Zr$_4$Sr$_3$BaO$_{12}$ (010) (No. 6), BaSrO$_2$-terminated, with O beneath, from the bulk band edges by DFT-r2SCAN -> ionisation energy 4.1 eV
OsSbS (001) (No. 14), Sb-terminated, with S beneath, from the bulk band edges by DFT-r2SCAN -> ionisation energy 4.9 eV
InCd$_2$AgS$_4$ (010) (No. 8), InCd2AgS4-terminated, with InCd2AgS4 beneath, from the bulk band edges by r2SCAN+rVV10 -> ionisation energy 5.5 eV
Lu$_6$Ge$_4$O$_{17}$ (001) (No. 13), Lu-terminated, with O and O beneath, from the bulk band edges by DFT-HSE06 -> ionisation energy 6.4 eV